Simulation summary

| Formula | Space group | Theory | Remark | Magnetization M [μB/atom] |
|---|---|---|---|---|
| Sr16ZnCr7Sb8O48 | I4/m, no. 87 | r2SCAN+U | the magnetic order is undecided | 0.25 |
| Rb2S2 (rubidium disulfide) | P-62m, no. 189 | r2SCAN+rVV10 | - | 0.00 |
| SrAu2SiSe4 | C2221 | r2SCAN+rVV10 | - | 0.00 |
| CsTaWO6 | Ima2, no. 46 | r²SCAN | - | 0.00 |
| Mg5Se4S | Immm, no. 71 | HSE06 | - | 0.00 |
| Nb2Ru3Sn2 | R3m, no. 160 | r²SCAN | - | 0.00 |
| Ta3In | P4/mmm, no. 123 | r²SCAN | - | 0.00 |
| B2 HfRh | - | GGA-PBEsol | - | 0.00 |
| YHf2N3 | C2/m, no. 12 | r²SCAN | - | 0.00 |
| Sc6Ga2O | Fm-3m, no. 225 | r2SCAN+rVV10 | - | 0.40 |
| Pt3O4 (platinum(II,IV) oxide) | Pm-3n, no. 223 | r²SCAN | - | 0.00 |
| RbPbBr3 (rubidium lead tribromide) | Cmcm, no. 63 | r2SCAN+rVV10 | - | 0.00 |
| Cu2In2Se3S | C2, no. 5 | r2SCAN+rVV10 | - | 0.00 |
| Zn17VW18N36 | P-3m1, no. 164 | r²SCAN | - | 0.00 |
| CaAu | Cmcm, no. 63 | r²SCAN | - | 0.00 |
| Bi4Se3S3 | Pmc2_1, no. 26 | r2SCAN+D4 | - | 0.00 |
| NaLuS2 (sodium lutetium sulfide) | R-3m, no. 166 | r²SCAN | - | 0.00 |
| Mg2InCr3S8 | R-3m, no. 166 | r²SCAN | - | 0.00 |
| MgMnF5 | P-1, no. 2 | r2SCAN+rVV10 | - | 0.00 |
| KSc4Te6 | Cmcm, no. 63 | r2SCAN+rVV10 | - | 0.00 |
| CaZn4O5 | P3m1, no. 156 | r2SCAN+rVV10 | - | 0.00 |
| Cd3BeS4 | Pmn2_1, no. 31 | r2SCAN+rVV10 | - | 0.00 |
| Li2PdSb | F-43m | r2SCAN+rVV10 | - | 0.00 |
| PrO(NO3) | Aem2 | r2SCAN+D4 | 4f moments left out | 0.00 |